Task: estimate the optB88-vdW//r²SCAN+rVV10 result for the reaction O-H* + HfCl4 → O-HfCl3* + HCl at a full inhibitor layer of pyridine (bound by pyridine → C5H4N* + H*; 2.0 per nm²) on amorphous MoO3 with 4.1 OH per nm² (a model of molybdenum's native oxide) (1.46 nm² cell) (remark: not checked against measurements; a structure isn't fully relaxed; one patch of a glass that a learned potential made).
Answer: reaction energy (from the separated reactants to the adsorbed products) -1.64 eV

Q: What does transition-state theory on r²SCAN+rVV10 give for tetrakis(dimethylamido)hafnium adsorbed on a full inhibitor layer of p-toluidine (bound by toluidine + OH* → C7H8N* + H2O; 4.2 per nm²), less one molecule per cell, on a-HfO2 (6.7 OH/nm²) (surface cell area 1.19 nm²) (remark: not checked against measurements; one patch of a glass that a learned potential made; with estimated vibrations)?
A: The Arrhenius activation energy of molecular desorption (250 °C) is 0.83 eV, the log10 of the prefactor of molecular desorption in s⁻¹ (250 °C) is 19.1, the log10 of the rate constant of molecular desorption in s⁻¹ (150 °C) is 9.1, the log10 of the rate constant of molecular desorption in s⁻¹ (250 °C) is 11.1 and the log10 of the rate constant of molecular desorption in s⁻¹ (350 °C) is 12.3.

Q: What does transition-state theory on rev-vdW-DF2//r²SCAN+rVV10 give for the reaction [C7H6O]* + Ru(tmm)(CO)3 → [C7H6O]Ru(tmm)(CO)2* + CO (Ru(tmm)(CO)3 = tricarbonyl(trimethylenemethane)ruthenium) at a full inhibitor layer of benzaldehyde (bound by benzaldehyde → benzaldehyde*; 2.2 per nm²) on bare TiN(100) (1.78 nm² cell, gas at 10 Pa) (remark: not checked against measurements; a higher saddle may lie on the way; an unconfirmed saddle; its electronic state is in doubt; other bonds change too; with estimated vibrations)?
A: The Arrhenius activation energy of the reaction from the adsorbed state (250 °C) is 1.59 eV, the log10 of the rate constant of the reaction from the adsorbed state in s⁻¹ (250 °C) is -2.2 and the log10 of the reverse rate constant in s⁻¹ (250 °C) is 8.5.

Task: estimate the transition-state theory on rev-vdW-DF2//r²SCAN+rVV10 result for the reaction O-H* + InMe3 → O-InMe2* + CH4 (InMe3 = trimethylindium) at a full inhibitor layer of (dimethylamino)trimethylsilane (bound by SiMe3(NMe2) + H* → SiC3H9* + C2H7N; 2.7 per nm²) on amorphous Al2O3 with 7.2 OH per nm² (1.11 nm² cell, gas at 10 Pa) (remark: not checked against measurements; from a constrained structure, not a true saddle; one patch of a glass that a learned potential made; the slab has a lower form; with estimated vibrations).
Answer: Arrhenius activation energy of the reaction from the adsorbed state (250 °C) 1.13 eV, log10 of the rate constant of the reaction from the adsorbed state in s⁻¹ (250 °C) 0.5, log10 of the reverse rate constant in s⁻¹ (250 °C) -9.6 and log10 of the reaction probability per collision (250 °C) -11.1

Task: estimate the transition-state theory on rev-vdW-DF2//r²SCAN+rVV10 result for the reaction Ru(EtCp)* + H2 → RuH* + EtCpH on methylated amorphous SiO2 (a model of SiOCH), with 2.8 Si-CH3 and 1.4 OH per nm², carrying the product of O-H* + Ru(EtCp)(NC4H4) → O-Ru(EtCp)* + pyrrole (10 Pa gas pressure, 1.45 nm² cell) (remark: not checked against measurements; from a constrained structure, not a true saddle; one patch of a glass that a learned potential made; the adsorbed and transition states count from slightly different forms of the surface; the reference surface relaxed to a lower form; the slab may have a lower form; with estimated vibrations).
Answer: Arrhenius activation energy of the reaction from the adsorbed state (250 °C) 0.98 eV and log10 of the rate constant of the reaction from the adsorbed state in s⁻¹ (250 °C) 3.6

Q: What does transition-state theory on optB88-vdW//r²SCAN+rVV10 give for the reaction Ru(acac)2(CO)2 → Ru(acac)2(CO)* + CO (Ru(acac)2(CO)2 = bis(acetylacetonato)dicarbonylruthenium) on a-Si3N4 surface bearing 4.3 NH2 groups and 4.3 NH groups per nm² (10 Pa gas pressure, 2.33 nm² cell) (remark: r2SCAN+rVV10 missed its lab check on sticking probabilities; its edge-sharing tetrahedra may be unusually reactive; one patch of a glass that a learned potential made; the saddle may be that of another motion; the slab has a lower form; with estimated vibrations)?
A: The log10 of the net rate per site in s⁻¹, ignoring competing reactions (150 °C) is -13.8, the log10 of the net rate per site in s⁻¹, ignoring competing reactions (250 °C) is -12.1, the log10 of the net rate per site in s⁻¹, ignoring competing reactions (350 °C) is -10.9 and the log10 of the net rate per site in s⁻¹, ignoring competing reactions (450 °C) is -10.0.

Q: What does transition-state theory on optB88-vdW//r²SCAN+rVV10 give for the reaction Ru(EtCp)2 → C14H17Ru* + H* (by C-H scission; Ru(EtCp)2 = bis(ethylcyclopentadienyl)ruthenium) at a full inhibitor layer of 1,2,4-triazole (bound by triazole → C2H2N3* + ½ H2; 5.4 per nm²) on bare Cu(111) (1.48 nm² cell, gas at 10 Pa) (remark: not checked against measurements; a lower path may exist; assumes that the H is carried off; the inhibitors move aside, over an unknown barrier; with estimated vibrations)?
A: The log10 of the net rate per site in s⁻¹, ignoring competing reactions (150 °C) is -13.7, the log10 of the net rate per site in s⁻¹, ignoring competing reactions (250 °C) is -11.2 and the log10 of the net rate per site in s⁻¹, ignoring competing reactions (350 °C) is -9.5.

Task: estimate the transition-state theory on r²SCAN+rVV10 result for the reaction [C5H14NSi]* + Hf(OiPr)4 → OiPr* + [C5H14NSi]Hf(OiPr)3* (Hf(OiPr)4 = tetraisopropoxohafnium) at a full inhibitor layer of (dimethylamino)trimethylsilane (bound by SiMe3(NMe2) → SiC5H14N* + ½ H2; 1.9 per nm²) on clean ruthenium (0001) surface (10 Pa gas pressure, 1.57 nm² cell) (remark: not checked against measurements; an unconfirmed saddle; with estimated vibrations).
Answer: log10 of the rate constant of the reaction from the adsorbed state in s⁻¹ (250 °C) -7.4

Q: What does r²SCAN+rVV10 give for the reaction [C4H9O3P]H* + MoF6 → [C4H9O3P]MoF5* + HF at a full inhibitor layer of butylphosphonic acid (bound by BuPO3H2 → PC4H10O3* + ½ H2; 5.4 per nm²), less one molecule per cell, on clean tungsten (110) surface (surface cell area 1.48 nm²) (remark: not checked against measurements; a higher saddle may lie on the way; an unconfirmed saddle; the reference layer relaxed to a lower form)?
A: The transition-state energy (relative to the separated reactants) is -2.98 eV and the activation barrier (from the adsorbed state) is 0.87 eV.

Q: What does optB88-vdW//r²SCAN+rVV10 give for bis(ethylcyclopentadienyl)ruthenium adsorbed on Co(0001) with 1 ML of H in fcc hollow sites (surface cell area 0.84 nm²) (remark: not checked against measurements; crowded by its periodic images)?
A: The molecular adsorption energy (negative if bound) is -1.18 eV.

Task: estimate the HSE06-D3(BJ)//r²SCAN+rVV10 result for H2 adsorbed on Si(100)-(2×1), with one H on each dimer atom, carrying the product of Si-H* + Ru(cymene)(chd) → Si-Ru(cymene)(chd·H)* (surface cell area 1.18 nm²) (remark: not checked against measurements; the precursor's own reaction is doubtful).
Answer: molecular adsorption energy (negative if bound) -0.09 eV

Q: What does transition-state theory on optB88-vdW//r²SCAN+rVV10 give for bis(ethylcyclopentadienyl)ruthenium adsorbed on a full inhibitor layer of butanethiol (bound by BuSH → C4H9S* + ½ H2; 5.0 per nm²) on (2×1) oxygen-covered Mo(110) surface (½ ML in threefold sites) (10 Pa gas pressure, 1.82 nm² cell) (remark: not checked against measurements; with estimated vibrations)?
A: The log10 of the equilibrium fractional coverage by the intact molecule, ignoring reactions (250 °C) is -5.2.

Task: estimate the optB88-vdW//r²SCAN+rVV10 result for the reaction MoOCl3* + H2 → MoHCl3(OH)* on Cu2O(100), 5.6 bridging OH per nm², as native-oxide model for Cu, with O-MoOCl3* from MoOCl4 + O-H* → O-MoOCl3* + HCl (surface cell area 1.43 nm²) (remark: not checked against measurements; the precursor's own reaction is doubtful).
Answer: activation barrier (from the adsorbed state) 1.66 eV, transition-state energy (relative to the separated reactants) 1.54 eV and reaction energy (from the separated reactants to the adsorbed products) 0.74 eV

Task: estimate the transition-state theory on rev-vdW-DF2//r²SCAN+rVV10 result for dicarbonyl(cyclopentadienyl)(ethyl)ruthenium adsorbed on bare cubic-phase TaN(100) with a distortion (surface cell area 1.54 nm²) (remark: not checked against measurements; a structure isn't fully relaxed; its electronic state is in doubt; the ideal slab's distortion is peculiar to this cell).
Answer: Arrhenius activation energy of molecular desorption (250 °C) 2.51 eV, log10 of the rate constant of molecular desorption in s⁻¹ (150 °C) -9.8, log10 of the rate constant of molecular desorption in s⁻¹ (250 °C) -4.0, log10 of the rate constant of molecular desorption in s⁻¹ (350 °C) -0.2 and log10 of the rate constant of molecular desorption in s⁻¹ (450 °C) 2.6